GaInAu₃Sb, (100) thin film, about 8 Å thick, orientation given in the ordered crystal's axes, with aluminum in place of the outermost indium by SG4 -> work function φ 4.22 eV
monoclinic ordered In₀.₃₇₅Ga₀.₁₂₅Al₀.₅As (Cm), Si-on-In substitution (site 3 of 3), 1 in every 6 substituted by r2SCAN (remark: doubtful: the moment doesn't fit the electron count, so bands are partly filled on this k-mesh) -> net spin magnetic moment per cell 0.552 μ_B, maximum atom-resolved spin moment 0.098 μ_B
trigonal AlMo₂WN₄ (P3m1) by HSE06 -> density of states within about 0.4 eV of the Fermi energy 0.432 states/eV per atom
tetragonal ordered ZnS₀.₂Se₀.₄Te₀.₄(100) (I4̄m2), slab thickness = 8.2 Å by HISS+SOC -> theoretical band-gap energy 2.70 eV